DFT results

DFT (LDA) run on polar orthorhombic Hf₀.₅Zr₀.₅O₂ with Si substituting for 6.25% of the cations, Hf₁₅Zr₁₅Si₂O₆₄ SQS (one configuration), (001) film strained biaxially by -3%, collective polarization reversal with role reversal of polar and spacer layers (remark: not checked against measurements) finished: barrier height for polarization switching = 55.4 meV per formula unit, reaction energy of polarization switching, E_final − E_initial, without dopant rearrangement = 2.6 meV per formula unit, ferroelectric polarization P_s along c, half of the total reversal 2P_s = 57.8 μC cm⁻²
DFT (LDA) run on wurtzite Al0.67Sc0.33N with Gd on 8.33% of the cation sites, stress-free, one quasi-random Al28Sc16Gd4N48 cell, lowest unconstrained path found for polarization reversal in 48 formula units (remark: not checked against measurements) finished: barrier height for polarization switching = 57.1 meV per formula unit
DFT (PBEsol) run on wurtzite AlN with Y on 8.33% of the cation sites, with the dopants filling whole columns along c, stress-free, Al44Y4N48 cell, uniform polarization reversal through the layered hexagonal structure (remark: not checked against measurements) finished: barrier height for polarization switching = 240.0 meV per formula unit, reaction energy of polarization switching, E_final − E_initial, without dopant rearrangement = 0.0 meV per formula unit
r2SCAN+rVV10 run on polar orthorhombic (Pca21) Hf0.5Zr0.5O2 with Gd on 6.25% of the cation sites and compensating vacancies on 1.56% of the O sites, (111) film at -2% biaxial strain, one quasi-random Hf15Zr15Gd2O63 cell, uniform polarization reversal through the tetragonal structure (remark: not checked against measurements) finished: barrier height for polarization switching = 49.0 meV per formula unit, reaction energy of polarization switching, E_final − E_initial, without dopant rearrangement = 27.2 meV per formula unit, ferroelectric polarization P_s along c, half of the total reversal 2P_s = 51.8 μC cm⁻², spontaneous polarization P_s perpendicular to the film plane = 30.9 μC cm⁻²
DFT (r2SCAN) run on wurtzite GaN with Zn on 4.17% of the cation sites and O on 4.17% of the anion sites, zero external stress, single Ga₄₆Zn₂N₄₆O₂ SQS cell, concerted ferroelectric switching via layered hexagonal geometry (remark: not checked against measurements) finished: barrier height for polarization switching = 468.1 meV per formula unit, reaction energy of polarization switching, E_final − E_initial, without dopant rearrangement = -0.1 meV per formula unit
DFT (r2SCAN) run on calcium-doped Hf₀.₅Zr₀.₅O₂ in the polar Pca2_1 phase, Ca on 3.12% of cation sites with compensating V_O on 1.56% of O sites, Zr₁₆Hf₁₅CaO₆₃ SQS (one configuration), (111) film strained biaxially by +1%, collective polarization reversal with role reversal of polar and spacer layers (remark: not checked against measurements) finished: barrier height for polarization switching = 48.7 meV per formula unit, reaction energy of polarization switching, E_final − E_initial, without dopant rearrangement = 12.7 meV per formula unit, ferroelectric polarization P_s along c, half of the total reversal 2P_s = 45.7 μC cm⁻²
DFT (LDA) run on polar orthorhombic HfO₂ with C substituting for 6.25% of the cations, stress-free, single Hf₃₀C₂O₆₄ special quasirandom structure, collective polarization reversal through the nonpolar tetragonal intermediate (remark: not checked against measurements; the tetragonal structure is no minimum here, so the path may pass by others) finished: barrier height for polarization switching = 108.7 meV per formula unit, reaction energy of polarization switching, E_final − E_initial, without dopant rearrangement = -1.7 meV per formula unit, ferroelectric polarization P_s along c, half of the total reversal 2P_s = 52.6 μC cm⁻²
DFT (r2SCAN) run on beryllium-doped HfO₂ in the polar Pca2_1 phase, Be on 3.12% of cation sites with compensating V_O on 1.56% of O sites, zero stress, one Hf₃₁BeO₆₃ SQS supercell, best unconstrained minimum-energy path found for switching 32 f.u. (remark: not checked against measurements) finished: barrier height for polarization switching = 46.0 meV per formula unit
HSE06 on r2SCAN+rVV10 geometries run on polar orthorhombic Hf₀.₅Zr₀.₅O₂ with Ti substituting for 6.25% of the cations, Hf₁₅Zr₁₅Ti₂O₆₄ SQS (one configuration), (001) film strained biaxially by 0%, collective polarization reversal with role reversal of polar and spacer layers (remark: not checked against measurements) finished: barrier height for polarization switching = 52.3 meV per formula unit
DFT (PBEsol) run on barium-doped HfO₂ in the polar Pca2_1 phase, Ba on 3.12% of cation sites with compensating V_O on 1.56% of O sites, (111)-oriented film at -1% biaxial strain, single Hf₃₁BaO₆₃ special quasirandom structure, lowest unconstrained polarization-switching path found for 32 formula units (remark: not checked against measurements) finished: barrier height for polarization switching = 36.7 meV per formula unit
DFT (LDA) run on polar orthorhombic (Pca21) ZrO2 with In on 12.5% of the cation sites and Nb on 12.5% of the cation sites, stress-free, one quasi-random Zr24In4Nb4O64 cell, uniform polarization reversal with oxygen crossing the cation planes, through Pbcm (remark: not checked against measurements) finished: barrier height for polarization switching = 118.8 meV per formula unit, reaction energy of polarization switching, E_final − E_initial, without dopant rearrangement = 2.1 meV per formula unit, ferroelectric polarization P_s along c, half of the total reversal 2P_s = 66.5 μC cm⁻²
DFT (LDA) run on yttrium-doped ZrO₂ in the polar Pca2_1 phase, Y on 6.25% of cation sites with compensating V_O on 1.56% of O sites, (001)-oriented film at +2% biaxial strain, single Zr₃₀Y₂O₆₃ special quasirandom structure, lowest unconstrained polarization-switching path found for 32 formula units (remark: not checked against measurements; the path passes a structure below both polar states) finished: barrier height for polarization switching = 15.8 meV per formula unit
DFT (r2SCAN) run on w-Al₀.₇₅Sc₀.₂₅N with 12.5% Ti and 4.17% compensating vacancies on the cation sublattice, zero stress, one Al₂₈Sc₁₂Ti₆N₄₈ SQS supercell, best unconstrained minimum-energy path found for switching 48 f.u. (remark: not checked against measurements; the saddle is unconfirmed) finished: barrier height for polarization switching = 32.8 meV per formula unit
r2SCAN+rVV10 run on polar orthorhombic (Pca21) HfO2 with Al on 6.25% of the cation sites and compensating vacancies on 1.56% of the O sites, (111) film at +2% biaxial strain, one quasi-random Hf30Al2O63 cell, uniform polarization reversal with the polar and spacer layers swapping roles (remark: not checked against measurements; another path to the same state is lower) finished: barrier height for polarization switching = 55.7 meV per formula unit
HSE06 on r2SCAN+rVV10 geometries run on cobalt-doped HfO₂ in the polar Pca2_1 phase, Co on 9.38% of cation sites with compensating V_O on 4.69% of O sites, stress-free, single Hf₂₉Co₃O₆₁ special quasirandom structure, collective polarization reversal through the nonpolar tetragonal intermediate (remark: not checked against measurements) finished: barrier height for polarization switching = 20.1 meV per formula unit
DFT (r2SCAN) run on Al₀.₆₇Sc₀.₃₃N (wurtzite), La content 8.33% of cation sites, (0001)-oriented film at +2% biaxial strain, single Al₂₈Sc₁₆La₄N₄₈ special quasirandom structure, lowest unconstrained polarization-switching path found for 48 formula units (remark: not checked against measurements) finished: barrier height for polarization switching = 45.8 meV per formula unit